Simulation summary

r²SCAN run on InCd3Au2 (space group P3m1, No. 156) finished: ρ = 10.66 g/cm3, decomposition energy (negative if stable) = 94 meV per atom, atomisation energy per atom = 2.21 eV per atom, electronic density of states at the Fermi level N(EF) = 0.32 per eV per atom
strained cells' stresses (r2SCAN+rVV10) run on BiGa2Se4 (space group P4/nnc) finished: longitudinal modulus used as AMSET input = 53 GPa
r2SCAN+rVV10 run on NaHf3S6 (space group C2/m) finished: ρ = 5.50 g/cm3, decomposition energy (negative if stable) = -7 meV per atom, atomisation energy per atom = 5.76 eV per atom, electronic density of states at the Fermi level N(EF) = 0.31 per eV per atom
r2SCAN+rVV10 run on CrGaSe3 (space group Pnma, No. 62) finished: calculated Eg (direct) = 1.50 eV
r²SCAN run on brownmillerite Sr2In2O5 (space group Ima2) finished: hydrostatic piezoelectric charge coefficient = 0.1 pC/N, lowest eigenvalue of the piezoelectric strain tensor d_3jk (field along polar axis 3) = -8.03 pC/N, largest shear component of the piezoelectric tensor dij = 15.1 pC/N, largest squared coupling factor of the thickness-shear mode = 7.6 %
r²SCAN run on SrCaYRuO6 (space group Pc) finished: bulk modulus = 150 GPa
r²SCAN run on CuIrHf (space group Pnma, No. 62) finished: atomic volume = 16 Å³/atom
phonons alone in r2SCAN, at 300 K run on Zr4YN5 (space group I4/m, No. 87) finished: electron MFP at 300 K = 5.2 nm, ρph(300 K) = 18.48 uOhm cm
r²SCAN run on Al4SiO7 (space group Pmn21, No. 31) finished: atomic volume = 13 Å³/atom
r²SCAN run on Y2ScTe4 (space group C2/m) (remark: only rough, in a semimetal) finished: ratio of the second-largest to the largest principal plasma energy = 0.55
evGW0 from r2SCAN run on AlGaAsP (space group R3m, No. 160) finished: smallest direct gap from eigenvalue self-consistent GW0 = 2.45 eV
r²SCAN run on Mn3Ta5(110) surface (space group P-4m2, No. 115) finished: surface formation energy = 2.5 J/m2
r2SCAN for the defects, against the other code's G0W0 band edges run on Nb2CaO4 (space group Pbcm, No. 57) finished: p-type pinning energy E_pin(p) − E_VBM(G₀W₀) = -0.92 eV, E_CBM(G0W0) − EF at the n-type doping limit = 0.09 eV
HSE06 run on MoIn6O12 (space group R-3, No. 148) finished: calculated Eg (direct) = 3.72 eV, calculated Eg^SOC = 3.66 eV
r2SCAN+rVV10 run on Hf2NbTe2 (space group I4/mmm), (001) surface finished: surface formation energy = 0.2 J/m2
HSE06 run on Pb3Na2S4 (space group C2/m, No. 12) finished: calculated Eg (direct) = 2.12 eV
phonons alone in r2SCAN, at 300 K run on rock-salt ZrN, spin-orbit: if heavy finished: ρph(300 K) = 14.45 uOhm cm, r2SCAN electron mean free path at 300 K, including any spin-orbit correction = 4.8 nm [experiment: resistivity = 13.6 μΩ cm (NaCl type, 298 K)]
r2SCAN+rVV10 run on BiS2 (space group C2/m) finished: G-modulus = 21 GPa, elastic modulus = 52 GPa
r²SCAN run on wurtzite CdS(10-10) surface finished: ionisation energy = 6.2 eV [experiment: CdS (P63mc): ionisation energy = 7.21 eV]
r²SCAN run on TiSi2O6 (space group P42/mnm, No. 136) finished: ρ = 4.27 g/cm3, decomposition energy (negative if stable) = 170 meV per atom, atomisation energy per atom = 6.40 eV per atom
G0W0@r2SCAN run on Ru3Si (space group P4/mmm, No. 123) finished: hot-electron lifetime at 2 eV (G0W0) = 4.7 fs, hot-electron inelastic mean free path at 2 eV calculated with G0W0 = 3.35 nm, hot-electron inelastic mean free path at 5 eV calculated with G0W0 = 1.6 nm, G0W0 quasiparticle lifetime of holes 2 eV below the Fermi level = 5.6 fs, hot-hole inelastic mean free path λh at 2 eV from one-shot GW = 2.0 nm
HSE06 run on Ni6O7 (space group P1) finished: calculated Eg (direct) = 1.93 eV, ρ = 6.25 g/cm3, decomposition energy (negative if stable) = 103 meV per atom
r2SCAN with independent particles and HSE06's gap, where absorption reaches 1 per μm run on Hg3GeO4 (space group P1), gap: HSE06, wavelength: 589, thickness: 500 (remark: by direct transitions alone, 0.53 eV above the indirect gap) finished: photon energy at which the absorption coefficient reaches 1 μm⁻¹ = 3.70 eV
r²SCAN run on CoNd2S (space group Cmcm, No. 63) finished: ρ = 6.53 g/cm3, decomposition energy (negative if stable) = 19 meV per atom, electronic density of states at the Fermi level N(EF) = 0.32 per eV per atom